Calculated properties

Compound; Space group; Theory; Average volume per atom [Å³ per atom]
AgNSc3; Pm-3m, #221; PET-MAD-S 1.6 (machine-learned potential); 16.9